First-principles data

formula & symmetry & system & theory & remark & result & measured \\
\hline
Sc4AsS3 & Cmmm & - & DFT (r2SCAN) & - & electronic density of states near the Fermi level (within about 0.4 eV) 0.477 states/eV per atom & - \\
YCu$_{4}$(001) & I4/mmm, No. 139 & 8.9 Å film & HISS & doubtful: it includes the strain energy of another functional's geometry & γ$_{surf}$ 1.20 J/m2 & - \\
CoNiCu$_{2}$ & R3m, No. 160 & neutral vacancy on the nickel sublattice (V$_\text{Ni}$), 36-atom cell, from the pure elements & DFT (r2SCAN) & doubtful: it includes the strain energy of another functional's geometry & formation energy 1.48 eV & - \\
Pt3Ni & Pmmm & (110) surface, 6.6 Å film & DFT (r2SCAN) & - & γ$_{surf}$ 1.70 J/m2 & - \\
rock salt titanium carbide & Fm$\bar{3}$m, No. 225 & - & MACE-MPA-0 (machine-learned potential) & - & longitudinal wave speed c$_{L}$ in a polycrystal 10.57 km/s; transverse wave speed c$_{T}$ in a polycrystalline solid 6.458 km/s; elastic Debye temperature θ$_{D}$ 980.2 K & longitudinal speed of sound 10.03 km/s (298 K), transverse speed of sound 6.1 km/s (ceramic, 96% dense, pulse-echo ultrasonic), Debye temperature 860 K (calorimetric) \\
SnPbSeTe & C2 & - & r2SCAN+rVV10+SOC & - & excess enthalpy over a mechanical mixture of Pmm2 Pb$_{2}$SeTe and Pmm2 Sn$_{2}$SeTe -2.155 meV atom⁻¹ & - \\
Sc$_{5}$AgSe$_{8}$ & I$\bar{4}$m2, No. 119 & substitutional zirconium impurity at the scandium site (Zr$_\text{Sc}$) (4-fold site), 1 in 10 & r2SCAN-L & doubtful: it includes the strain energy of another functional's geometry & substitution energy 1.76 eV & - \\
Sr$_{2}$CdSb$_{2}$ & Cmc2$_{1}$, No. 36 & - & DFT (r2SCAN) & - & mean atomic volume 34.1 Å3/atom & - \\
Pt$_{5}$Ag$_{7}$ & Pm, No. 6 & - & r2SCAN+SOC & - & electronic density of states near the Fermi level (within about 0.4 eV) 0.466 states/eV per atom & - \\
Cr3Co & Cmcm & - & PBEsol+DMFT & - & maximum dynamically screened moment of a d shell in the paramagnetic state 0.854 Bohr magnetons; largest unscreened (instantaneous) d-shell local moment 2.087 Bohr magnetons; mass enhancement m*/m 2.135 & - \\
Pb$_{4}$CdSeS$_{2}$Te$_{2}$ & C2/m, No. 12 & - & DFT (PBEsol) & - & mean atomic volume 27.8 Å3/atom & - \\
Zr$_{2}$TiTe$_{6}$ & C2/m, No. 12 & - & r2SCAN+D3(BJ) & - & a-axis length 15.02 Å; lattice constant b 3.912 Å; lattice constant c 9.516 Å; density ρ 6.209 g/cm^3; avg. NN distance r$_{NN}$ 2.833 Å; lattice parameter β (conventional cell) 107.7 ° & - \\